Within PET-MAD-S 1.6 (machine-learned potential), beryllium silicon nitride [P-6m2] is found to have an elastic constant C11 of 323.3 GPa, an elastic constant C12 of 546.1 GPa, an elastic constant C13 of -16.31 GPa, an elastic constant C33 of 171.1 GPa and an elastic constant C44 of 0.01 GPa. beta-titanium was studied in DFT-PBE (remark: doubtful: the cell is unstable against strain in DFT), where its elastic constant C11 equals 92.50 GPa, its elastic constant C12 equals 113.0 GPa and its elastic constant C44 equals 40.05 GPa.